## layered hexagonal (held flat) GaN with Lu on 25% of the cation sites, stress-free, one quasi-random Ga36Lu12N48 cell
HSE06 on r2SCAN+rVV10 geometries results
remark: not checked against measurements
energy difference from the wurtzite phase, E − E_wurtzite: 305.9 meV per formula unit